First-principles data

[revPBE] Pb2HfTiO6 (P4mm): calculated band gap = 1.79 eV
[AM05] InGaSTe (Fmmm), at a pressure of 4 GPa: calculated band gap = 0.00 eV
[DFT-PBEsol] BaSrRu2O6 (Amm2), uniaxially strained by +0.5% along [001]: calculated band gap = 0.00 eV
[GW (G0W0 from PBE)] portlandite (CaH2O2): calculated band gap = 6.82 eV